DFT results

HSE06 run on Ti3MoRh2 (space group #164), point defect Ag(Rh) (next to 8 Ti), substitution level 1/12 finished: ΔE_sub = 3.43 eV
r²SCAN+D3(BJ) run on ZrP2O6F2 (space group #147), point defect F(i) (q = 0), 33-atom simulation cell (remark: doubtful) finished: calculated widest DOS gap near the Fermi level EF = 4.992 eV
vdW-DF3-opt1 run on SnGeSi4 (space group #164) finished: density of states within about 0.4 eV of the Fermi energy = 0.119 states/eV per atom
r²SCAN+D3(BJ)-ATM run on Zr2O (space group #164), point defect C(O), substitution level 1/9 finished: ΔE_sub = 3.39 eV
r²SCAN+rVV10 run on Sc3AsTe (space group #11), (010) surface, 7.9 Å thick layer finished: E_surf = 1.38 J/m²
r²SCAN run on Pd3S (space group #63) finished: formation energy from the elements = -0.29 eV/atom
HSE06 run on Hf4ZrTiN6 (space group P-1), C substituting for N (next to 6 Hf), 1 in 12 finished: density of states within about 0.4 eV of the Fermi energy = 0.280 states/eV per atom
PBEsol run on La5Pb3C (space group #193), point defect P(C), substitution level 1/4 finished: density of states within about 0.4 eV of the Fermi energy = 0.900 states/eV per atom
vdW-DF run on Hf2Ni2BiSb (space group #12) (remark: doubtful: the average over energy may be far from the value at the Fermi level itself, and can even change the other way) finished: density of states within about 0.4 eV of the Fermi energy = 0.594 states/eV per atom
optPBE-vdW run on Ti2AlN (space group #160), vanadium substitutional on Ti (site 2 of 2), substitution level 1/14 finished: density of states within about 0.4 eV of the Fermi energy = 0.460 states/eV per atom
r²SCAN run on Pd5Sn (space group #65), (010) surface, 11.4 Å thick layer finished: workfunction = 4.81 eV
r²SCAN run on Cu2ZrSTe2 (space group #2) finished: lattice parameter a = 4.015 Å, lattice constant b = 7.251 Å, unit-cell edge length c = 10.03 Å
HSE06+SOC run on SiBiTe3, point defect Te(Bi) (q = 0) in a sheet, 30-atom simulation cell finished: calculated widest DOS gap near the Fermi level EF = 0.726 eV
r²SCAN run on Rb2LiCdF6 (space group #225) finished: mean atomic volume = 14.8 Å³/atom
HSE06 run on InYAl2N4 (space group #156), point defect Y(In) (q = 0), (0001) biaxial strain ε = +3% (indexed on the ordered crystal's axes), 32 atoms per cell, elemental reference states (remark: doubtful: it includes the strain energy of another functional's geometry) finished: formation energy = -3.05 eV
LDA run on LiTaCoGa (space group #216), point defect Mo(Ta), substitution level 1/8 (remark: doubtful: it includes the strain energy of another functional's geometry) finished: ΔE_sub = 1.45 eV